First-principles data

holmium selenide HoSe (I4/mmm, tetragonal) | DFT-PBEsol (remark: doubtful: the result may have an error that comes from the set-up or the analysis) | shortest distance from Ho to its first shell of neighbours 2.865 Å